Simulation summary

r2SCAN meta-GGA predicts that a self-trapped electron polaron in monoclinic Cu2SiSe3 in #9 (remark: no self-trapped carrier was found) has a trapping energy E_trap of 0.00 eV.
r2SCAN meta-GGA predicts that a (21-30) slab of 6H-ZnS (terminated by ZnS over ZnS) has a surface energy per unit area of 0.68 J/m².